Computed values

[PET-MAD-S 1.6 (machine-learned potential)] Sn2NbTaY2 (space group P-4m2), +1.5% shear deformation between [110] and [001]: strain-induced change in total energy = 0.668 meV atom⁻¹, shearing stress = 0.625 GPa
[vdW-DF2] In5C3N (space group P63mc), +1.5% equibiaxial strain in (10-10): strain-induced change in total energy = 2.742 meV atom⁻¹, average in-plane stress (tensile positive) = 1.619 GPa
[SevenNet-l3i5 (machine-learned potential)] LaPtSbO6 (space group P312), -2.4% biaxial strain in the (10-10) plane, other dimensions held: strain-induced change in total energy = 15.47 meV atom⁻¹, average in-plane stress (tensile positive) = -7.559 GPa
[PET-OMat-S (machine-learned potential)] Nb2BaO6 (space group Pmma), +2.4% biaxial strain in (001), no Poisson relaxation: strain-induced change in total energy = 16.72 meV atom⁻¹, average in-plane stress (tensile positive) = 7.086 GPa
[PET-OMat-S (machine-learned potential)] Zr4TiHfSi4 (space group P4/m), +1% equibiaxial strain in (001): strain-induced change in total energy = 2.554 meV atom⁻¹, average in-plane stress (tensile positive) = 2.234 GPa
[r²SCAN] Cd6S2SeTe3 (space group P3m1), +2% strain along [0001], no Poisson relaxation: strain-induced change in total energy = 2.565 meV atom⁻¹, σ_uniaxial (tensile > 0) = 1.550 GPa
[MEAM (force field)] Ni2Fe7 (space group P-3m1), +2.4% equibiaxial strain in (0001): strain-induced change in total energy = 14.40 meV atom⁻¹, average in-plane stress (tensile positive) = 7.907 GPa
[CHGNet 0.3.0 (machine-learned potential)] Co6Mo7 (space group R-3m), uniaxial strain ε = +4.5% along [1-100]: strain-induced change in total energy = 11.49 meV atom⁻¹, σ_uniaxial (tensile > 0) = 6.263 GPa